{"formula": "indium gallium aluminum nitride In3Ga2AlN6", "sg": "#156", "xc": "PBEsol", "orientationally averaged effective hole mass (harmonic average) [m0]": 0.247}
{"formula": "indium scandium aluminum nitride In2ScAlN4", "sg": "#6", "xc": "PBEsol", "remark": "doubtful", "orientationally averaged effective hole mass (harmonic average) [m0]": 0.386}
{"formula": "hexagonal Y2O2S", "case": "-1% (11-20) biaxial strain", "xc": "PBE", "orientationally averaged effective hole mass (harmonic average) [m0]": 1.037, "ΔE vs. the undeformed cell [meV/atom]": 2.271, "⟨σ∥⟩ (tension positive) [GPa]": -2.111}
{"formula": "CaSrTi2O6", "sg": "Pmm2", "xc": "PBE", "remark": "doubtful", "orientationally averaged effective hole mass (harmonic average) [m0]": 1.337}
{"formula": "barium titanium lead oxide Ba2TiPbO6", "sg": "#38", "case": "+3% (001) biaxial strain", "xc": "LDA+U", "remark": "doubtful", "orientationally averaged effective hole mass (harmonic average) [m0]": 0.818}
{"formula": "MoSSe", "sg": "#187", "case": "+1% [11-20] uniaxial strain", "xc": "rev-vdW-DF2", "orientationally averaged effective hole mass (harmonic average) [m0]": 0.839, "ΔE vs. the undeformed cell [meV/atom]": 0.987, "uniaxial stress σ (positive in tension) [GPa]": 1.781}
{"formula": "cadmium zinc sulfide Cd5ZnS6", "sg": "#8", "xc": "PBE+D3", "orientationally averaged effective hole mass (harmonic average) [m0]": 0.310}
{"formula": "indium gallium phosphide In4GaP5", "sg": "#44", "case": "-2.4% [001] uniaxial strain", "xc": "LDA", "orientationally averaged effective hole mass (harmonic average) [m0]": 0.135}
{"formula": "GeSi2O6", "sg": "#21", "case": "+0.8% [001] uniaxial strain", "xc": "PBE", "remark": "doubtful: the differences between the cells may be largely numerical noise or rounding", "orientationally averaged effective hole mass (harmonic average) [m0]": 2.961}
{"formula": "Al4Se3S", "sg": "#156", "case": "+3% (0001) biaxial strain", "xc": "revPBE+D3(BJ)", "orientationally averaged effective hole mass (harmonic average) [m0]": 0.394, "ΔE vs. the undeformed cell [meV/atom]": 14.10, "⟨σ∥⟩ (tension positive) [GPa]": 3.280}
{"formula": "tin tungsten sulfide SnWS5", "sg": "#5", "case": "[010]–[100] shear strain: +3%", "xc": "PBE", "remark": "doubtful: the cells may differ in a second way, such as a distortion that only some of them made, so their differences needn't come from the stated change", "orientationally averaged effective hole mass (harmonic average) [m0]": 0.882}
{"formula": "MgSn5O6", "sg": "P4mm", "case": "+1.6% biaxial strain in the (001) plane", "xc": "MS2", "orientationally averaged effective hole mass (harmonic average) [m0]": 1.584}
{"formula": "Ge3CO8", "sg": "C2", "xc": "PBE", "remark": "doubtful", "orientationally averaged effective hole mass (harmonic average) [m0]": 3.008}
{"formula": "indium aluminum nitride In3AlN4", "sg": "#6", "case": "-1% [100] uniaxial strain", "xc": "LDA", "orientationally averaged effective hole mass (harmonic average) [m0]": 0.197}
{"formula": "lead tin sulfide PbSnS2", "case": "isolated sheet, under an in-plane biaxial strain of -0.75%", "xc": "PBE", "orientationally averaged effective hole mass (harmonic average) [m0]": 0.328, "ΔE vs. the undeformed cell [meV/atom]": 0.947, "average in-plane stress σ2D (+ tensile, − compressive) [N/m]": -0.419}
{"formula": "tin lanthanum titanium oxide SnLa2TiO6", "sg": "#148", "xc": "LDA", "remark": "doubtful", "orientationally averaged effective hole mass (harmonic average) [m0]": 0.751}
{"formula": "tungsten molybdenum oxide WMoO6", "sg": "#103", "xc": "PBEsol", "remark": "doubtful", "orientationally averaged effective hole mass (harmonic average) [m0]": 1.816}
{"formula": "α-BiB3O6", "case": "+0.75% (100) biaxial strain", "xc": "PBE", "orientationally averaged effective hole mass (harmonic average) [m0]": 1.623, "ΔE vs. the undeformed cell [meV/atom]": 0.223, "⟨σ∥⟩ (tension positive) [GPa]": 0.409}
{"formula": "delafossite AgTaN2", "case": "-0.5% (11-20) biaxial strain", "xc": "PBEsol", "orientationally averaged effective hole mass (harmonic average) [m0]": 0.323}
{"formula": "K2Sn2Se5", "sg": "C2/c", "case": "-1% biaxial strain in the (010) plane", "xc": "PBEsol", "orientationally averaged effective hole mass (harmonic average) [m0]": 0.843, "ΔE vs. the undeformed cell [meV/atom]": 0.841, "⟨σ∥⟩ (tension positive) [GPa]": -0.441}
{"formula": "hexagonal La2O3", "sg": "#164", "xc": "PBE", "remark": "doubtful", "orientationally averaged effective hole mass (harmonic average) [m0]": 1.889}
{"formula": "RbLiTa2O6", "sg": "R32", "case": "at 10 GPa", "xc": "GLLB-SC", "orientationally averaged effective hole mass (harmonic average) [m0]": 1.837}
{"formula": "magnesium cadmium zinc oxide Mg6CdZnO8", "sg": "#123", "case": "+1% [001] uniaxial strain", "xc": "PBEsol", "remark": "doubtful", "orientationally averaged effective hole mass (harmonic average) [m0]": 0.632}
{"formula": "cesium copper indium bromide Cs2CuInBr6", "sg": "#139", "case": "-0.75% (110) biaxial strain", "xc": "PBE", "orientationally averaged effective hole mass (harmonic average) [m0]": 0.952, "ΔE vs. the undeformed cell [meV/atom]": 0.453, "⟨σ∥⟩ (tension positive) [GPa]": -0.235}